Computed values

formula & symmetry & case & method & remark & result & expt. \\
\hline
CaCuSb & P63/mmc & Sr substituting for Ca, 1 in 8 & HSE06 & - & density of states within about 0.4 eV of the Fermi level 0.052 states/eV per atom & - \\
α-Sr2VO4 & I4/mmm & (001) surface, 6.3 Å film & PBEsol & - & density of states within about 0.2 eV of the Fermi level 0.402 states/eV per atom; spin polarisation near the Fermi level 85.04 % & - \\
Mo$_{3}$Nb$_{2}$W$_{2}$ & C2/m, no. 12 & (100)-oriented surface, 9.9 Å thick film & r2SCAN & - & density of states within about 0.2 eV of the Fermi level 0.766 states/eV per atom & - \\
Ba$_{2}$GeIrPt & P4/nmm, no. 129 & Ga incorporated on the Ge sublattice (Ga$_{Ge}$), dopant: Ga, 25% & r2SCAN & - & lattice constant a 4.362 Å; lattice constant c 15.19 Å; mean distance from the doped site to its 4 nearest neighbours 2.532 Å; change in volume per atom 0.544 % & - \\
MgZnO2 & I-42d & neutral Mg vacancy, under +0.75% of biaxial strain in the (001) plane, 32-atom cell & DD-RSH-CAM & - & net spin moment of the cell 2 μB; largest spin moment on one atom 0.486 μB & - \\
6H-BaO$_{3}$Ru & P6$_{3}$/mmc, no. 194 & Ca incorporated on the Ba sublattice (Ca$_{Ba}$) (site 2 of 2), sublattice concentration 1/6 & PBEsol & - & substitution energy 0.7 eV & - \\
C$_{2}$HfTa & P4/nmm, no. 129 & (001)-oriented surface, 9.0 Å thick film & optB88-vdW & - & computed band gap 0.0 eV & - \\
AuSbSrTe$_{3}$ & P2$_{1}$/m, no. 11 & - & PBEsol & without LO-TO splitting & top optical phonon 151 cm-1 & - \\
ordered ReS0.5SeTe0.5 & P-1, #2 & two-dimensional structure, 1L nanosheet & HISS & - & computed band gap 2.0 eV & - \\
hexagonal Ga$_{2}$S$_{3}$ & P6$_{1}$, no. 169 & Co incorporated on the Ga sublattice (Co$_{Ga}$) (site 1 of 2), sublattice concentration 1/12 & HSE06 & - & computed widest gap near the Fermi level 1.517 eV; computed gap between filled and empty levels 1.304 eV; net spin moment of the cell 4 μB; largest spin moment on one atom 2.601 μB & undoped Ga2S3 (Cc): band gap = 2.8 eV \\
Sr3CaRu2O9 & P21/c & Ba substituting for Sr (site 3 of 3), 1 in 12 & r2SCAN & not the ground state & substitution energy 0.1 eV & - \\
Hf$_{3}$Se$_{8}$Sn & P2/m, no. 10 & ultrathin sheet, 1 monolayer & r2SCAN+rVV10 & - & electron affinity 5.8 eV & - \\